{"formula": "fluorite-type RhH₂", "xc": "PBEsol", "density [g/cc]": 8.73, "total density of states (TDOS) at E_F [per eV per atom]": 0.26}